Simulation summary

ωB97M-V/SMD//B3LYP-D4 gives the HF2⁻/NH4⁺ etching of the Ge-H bond of the Ge(GeH3)3-H cluster (model for Ge) in water (3 additional explicit water molecules, 1 M preassociated etchant, direct pathway without adduct formation) (remark: this method missed its lab check; the change with temperature is unreliable; ωB97M-V's barriers for Ge and SiGe are far above those from measured etch rates) a ΔG‡ at 80 °C (maximum rise in G from the reactants or any prior minimum) of 142.2 kJ mol⁻¹ and a log10 k (Eyring, per bond, k in s⁻¹, 80 °C, 1 M preassociated etchant) of -8.2.
r2SCAN+rVV10 predicts that the reaction O-Mg(C5H5)* + O3 → O-Mg(C5H5O3)* (oxidant's insertion; following O-H* + MgCp2 → O-Mg(C5H5)* + CpH; the grafted Mg is bonded to one O and one OH of the surface) on α-cristobalite SiO2(101) with single silanols (one OH per surface Si) at 4.9 per nm² (A = 1.63 nm² per surface cell) (remark: not checked against measurements; a barrierless path may exist; a higher saddle may lie on the way; a spin crossing wasn't calculated; its electronic state is in doubt; one determinant describes ozone poorly; other bonds change too; the saddle covers only part of the step; the saddle may be that of another motion) has a backward barrier from an intermediate of 1.25 eV and an Ea,overall (largest energy increase from any state to a later one) of 0.16 eV.